Sn2SO2 (Cm) by r2SCAN+rVV10 => highest zone-center phonon frequency of the computed cell 631.0 cm-1
Cd3ZnSe4 (#38) by DFT-HSE06 => highest zone-center phonon frequency of the computed cell 202.0 cm-1, energy relative to the composition-weighted average of CdSe and ZnSe in their P42/mnm forms 12.17 meV/atom
SnVO4 (#109) by DFT-HSE06 => highest zone-center phonon frequency of the computed cell 814.4 cm-1, maximum atom-resolved spin moment 0.884 μ_B
ScLuB4 (#47) by DFT-HSE06 (remark: doubtful) => highest zone-center phonon frequency of the computed cell 804.1 cm-1
GeSi3 (#12) by DFT-r2SCAN => highest zone-center phonon frequency of the computed cell 507.4 cm-1
ZnAuCsTe2 (#67) by DFT-r2SCAN => highest zone-center phonon frequency of the computed cell 189.8 cm-1
GaInPSb (#17) by MACE-MPA-0 (machine-learned potential) => highest zone-center phonon frequency of the computed cell 300.9 cm-1
BaAcO2Br (I4mm) by DFT-r2SCAN => highest zone-center phonon frequency of the computed cell 546.9 cm-1